Simulation summary

Q: What does r2SCAN give for Y2GaGe [Amm2]?
A: The bulk resistivity at room temperature is 37.8 μΩ-cm.

Task: estimate the r2SCAN result for PtPd2Cu [P4/mmm].
Answer: bulk resistivity at room temperature 6.6 μΩ-cm

Q: What does r2SCAN give for MgIrAgAl [F-43m]?
A: The bulk resistivity at room temperature is 5.8 μΩ-cm.

Q: What does PBEsol give for Y2HfAs3 [P-3m1] (lattice fixed to that of Y2HfP3)?
A: The bulk resistivity at room temperature is 19.4 μΩ-cm.

Q: What does PBEsol give for YLiAu4 [R3m] (lattice fixed to that of YPdAu4)?
A: The bulk resistivity at room temperature is 65.2 μΩ-cm.

Task: estimate the r2SCAN result for Zr2TiAu [P4/mmm].
Answer: bulk resistivity at room temperature 63.8 μΩ-cm

Task: estimate the PBEsol result for CaMgAu2Al [I-4m2].
Answer: bulk resistivity at room temperature 13.1 μΩ-cm

Q: What does PBEsol give for CaYPt2 [Amm2]?
A: The bulk resistivity at room temperature is 13.6 μΩ-cm.

Task: estimate the PBEsol result for ordered ScW0.5Mo0.5 [P4mm].
Answer: bulk resistivity at room temperature 17.4 μΩ-cm

Q: What does PBEsol give for Ti4Zn [I4/mmm]?
A: The bulk resistivity at room temperature is 57.7 μΩ-cm.

Task: estimate the PBEsol result for Zr4AsC2S [P-6m2].
Answer: bulk resistivity at room temperature 30.3 μΩ-cm

Task: estimate the PBEsol result for NbTiGeSi3 [C2] (lattice fixed to that of HfTiGeSi3).
Answer: bulk resistivity at room temperature 14.6 μΩ-cm

Q: What does r2SCAN give for CuNi4Al5 [P4/mmm]?
A: The bulk resistivity at room temperature is 6.7 μΩ-cm.

Q: What does PBEsol give for Zr3CN [R32]?
A: The bulk resistivity at room temperature is 86.5 μΩ-cm.

Q: What does PBEsol give for SrPdZn2In [Imm2]?
A: The bulk resistivity at room temperature is 19.6 μΩ-cm.

Q: What does r2SCAN give for Au2Al [Cmc21]?
A: The bulk resistivity at room temperature is 12.7 μΩ-cm.
Experimentally, Au2Al (phase not stated) has a resistivity of 13.1 μΩ cm.

Q: What does r2SCAN give for La3Te2S [P-3m1] (external pressure of 2 GPa)?
A: The bulk resistivity at room temperature is 40.5 μΩ-cm.

Task: estimate the r2SCAN result for Ti4C3 [C2/m] (lattice fixed to that of V4C3).
Answer: bulk resistivity at room temperature 14.9 μΩ-cm

Task: estimate the PBEsol result for Y2RhPd [Fm-3m].
Answer: bulk resistivity at room temperature 8.4 μΩ-cm

Q: What does r2SCAN give for AuCu3 [I4/mmm]?
A: The bulk resistivity at room temperature is 2.6 μΩ-cm.
When AuCu3 (Pm-3m) is measured, the resistivity is 4.27 μΩ cm (293 K, atomically ordered).

Task: estimate the r2SCAN result for YMo5 [P4/mmm] (lattice fixed to that of ScMo5).
Answer: bulk resistivity at room temperature 12.7 μΩ-cm

Task: estimate the PBEsol result for VTaCN [P-6m2].
Answer: bulk resistivity at room temperature 20.1 μΩ-cm

Task: estimate the r2SCAN result for Nb2WVC4 [Cm].
Answer: bulk resistivity at room temperature 97.3 μΩ-cm

Task: estimate the r2SCAN result for LaScPd2Ga2 [P-3m1].
Answer: bulk resistivity at room temperature 51.0 μΩ-cm